Formula & Space group & System & Method & Remark & Result & lab value \\
\hline
HfNiSi & - & (110)-cut slab, about 10 Å thick (on the ordered crystal's own axes), with Pd for the outermost Hf & GGA-PBEsol & - & DOS within ~0.2 eV of E$_{F}$ 0.719 states/eV per atom & - \\
KCaCO3F & P-6m2 & (11-20) surface, 12.9 Å film & r²SCAN & - & theoretical direct band gap 4.627 eV & - \\
SnPtSSe3 & P3m1 & P substituting for Se (site 1 of 3), 1 in 12 & PBE+D3(BJ) & - & cell parameter a 3.778 Å; lattice parameter c 10.40 Å; mean dopant–neighbour distance over the 3 closest atoms 2.388 Å; volumetric strain based on volume per atom -2.198 % & - \\
Y$_{5}$Si$_{3}$ & P6$_{3}$/mcm & indium at the silicon position, 1 in 12 & PET-MAD-S 1.6 (machine-learned potential) & - & ΔE$_{sub}$ 0.77 eV & - \\
AgAl3 & P-6m2 & (11-20) surface, 13.0 Å film & EAM (force field) & - & surface energy γ 1.08 J/m^2 & - \\
BaCu & P63/mmc & - & PET-MAD-S 1.6 (machine-learned potential) & - & volume 34.8 Å3/atom & - \\
ordered MoSe$_{0.5}$Te$_{1.5}$ & P2$_{1}$/m & two-dimensional (2D) nanosheet, 2 layers & rev-vdW-DF2 & - & cleaving energy 0.36 J/m^2 & - \\
TaMoS$_{4}$ & - & iron at the molybdenum position in a sheet, 25% Fe & MS2 & doubtful & DOS within ~0.4 eV of E$_{F}$ 0.268 states/eV per atom & - \\
ordered TiGa$_{0.25}$Al$_{0.75}$ & Pmmm & niobium at the titanium position, 1 in 16 & GGA-PBE & - & DOS within ~0.4 eV of E$_{F}$ 0.829 states/eV per atom & - \\
lithium manganese arsenate & I$\bar{4}$ & - & PET-OMat-S (machine-learned potential) & without LO-TO splitting & highest phonon wavenumber at q = 0 (without LO–TO splitting) 761 cm⁻¹ & - \\
romarchite (tin monoxide) & - & two-dimensional (2D) nanosheet, 1 layer & optB88-vdW & - & EA 2.24 eV & SnO (P4/nmm): electron affinity = 3.8 eV (printed film about 4 nm thick, UPS) \\
L10 iron platinum & P4/mmm & (110)-oriented surface, 9.5 Å film & WC & - & DOS within ~0.2 eV of E$_{F}$ 0.841 states/eV per atom; maximum spin magnetic moment on a single atom 3.161 μ_B & - \\
Ga2AlP3 & Imm2 & - & HSE06@PBE & - & theoretical E$_{g}$ 2.27 eV & - \\
Y2Sc2AlPN4 & Imm2 & (010) surface, 6.8 Å film & SCAN & doubtful: it includes the strain energy of another functional's geometry & surface energy γ 1.20 J/m^2 & - \\
Mn$_{3}$Sn & P6$_{3}$/mmc & (0001)-oriented surface, 4.2 Å film & GGA-PBEsol & - & DOS within ~0.2 eV of E$_{F}$ 1.354 states/eV per atom; near-E$_{F}$ spin polarization 11.12 %; maximum spin magnetic moment on a single atom 2.739 μ_B & - \\
CoFe & Cmmm & (010)-oriented surface, 8.0 Å film & LDA & - & total magnetic moment per atom 2.15 μB/atom & - \\
MgCdCl4 & C2/m & - & MACE-MPA-0+D3(BJ) (machine-learned potential) & - & bulk modulus K 25 GPa & - \\
bcc iron & Im$\bar{3}$m & substitutional manganese, 3.12% Mn & GGA-PBEsol & - & DOS within ~0.4 eV of E$_{F}$ 0.953 states/eV per atom; near-E$_{F}$ spin polarization 35.37 %; total spin magnetic moment of the cell 66.28 μ_B; maximum spin magnetic moment on a single atom 2.252 μ_B & - \\
In2GaP3 & I-4m2 & (100) surface, 6.1 Å film & PBE+D3(BJ) & doubtful: it includes the strain energy of another functional's geometry & surface energy γ 0.91 J/m^2 & - \\
ordered CsBr$_{0.5}$Cl$_{0.5}$ & R$\bar{3}$m & (11$\bar{2}$0)-oriented surface, 10.0 Å film & GGA-PBEsol & - & ionization energy 5.36 eV & - \\
Al$_{8}$C$_{3}$N$_{4}$ & R$\bar{3}$m & neutral aluminum on the carbon site (6-fold site), 45-atom cell & GGA-PBEsol & - & mean outward displacement of first-shell atoms from the defect site 0.249 Å; largest displacement of a host atom 0.251 Å & - \\
TaNbCN & Pm & neutral Ta vacancy (site 1 of 3), 24-atom cell, from the pure elements & RPBE & doubtful: it includes the strain energy of another functional's geometry & ΔE$_{f}$ 2.00 eV & - \\
AlRhCo2 & Pmmm & Ag substituting for Rh, 25% Ag & GGA-PBEsol & - & DOS within ~0.4 eV of E$_{F}$ 1.298 states/eV per atom; near-E$_{F}$ spin polarization -44.92 %; total spin magnetic moment of the cell 10.19 μ_B; maximum spin magnetic moment on a single atom 1.129 μ_B & - \\
MoGeSi & I4mm & neutral molybdenum vacancy, 27-atom cell, from the pure elements & GGA-PBEsol & - & ΔE$_{f}$ 3.16 eV & - \\